First-principles data

Crystal & Symmetry & Method & Remark & DD-r²SCANH E$_{g}$(min. direct) − E$_{g}$(fundamental) [eV] \\
\hline
Cd$_{3}$MgTe$_{4}$ & P-43m, no. 215 & DD-r2SCANH with spin-orbit coupling & - & 0.00 \\
Aurivillius-phase barium bismuth niobate & - & DD-r2SCANH with spin-orbit coupling & - & 0.32 \\
Ag2MgGeO4 & Pc & DD-r2SCANH with spin-orbit coupling & - & 0.12 \\
Bi$_{4}$Au$_{3}$Nd$_{3}$ & I-43d, no. 220 & DD-r2SCANH & 4f levels left out & 0.04 \\